Formula & Symmetry & Case & observed & Method & Result \\
\hline
CuSb$_{16}$F$_{47}$ & No. 1 & non-spin-polarized & - & optB86b-vdW & ΔH$_{f}$ -2.3 eV atom⁻¹ \\
AuAlTe$_{2}$ & No. 122 & - & - & HSE06 & theoretical energy gap 1.1 eV \\
MgSe & No. 63 & - & MgSe (phase not stated): cohesive energy 662 kJ/mol, or 3.43 eV per atom (heats of formation); MgSe (rock salt, Fm-3m): density 4.2 g/cm³ & r2SCAN+rVV10 & crystal density 3.89 g/cm^3; energy relative to competing phases 60 meV atom⁻¹; cohesive energy (E$_{coh}$) 3.67 eV atom⁻¹ \\
AuMo$_{2}$N$_{3}$ & No. 187 & - & - & r2SCAN & bulk modulus K 285 GPa \\